We ran PBE0 on triclinic NaYbP2S6 (space group #2) and found that its m_spin(Yb) is 0.98 Bohr magnetons.
In experiments on AlO(OH) (Pnma), the formation enthalpy is -999 kJ/mol (diaspore, 298 K). When α-aluminum oxyhydroxide is calculated with SCAN, the formation energy is -2.54 eV per atom.
When monoclinic copper germanium sulfide is calculated with r2SCAN, the cohesive energy per atom is 3.82 eV per atom.
Experimentally, KH (Fm-3m) has a formation enthalpy of -58 kJ/mol (cubic). When cubic potassium hydride (space group #225) is calculated with vdW-DF3-opt2, the formation energy is -0.29 eV per atom.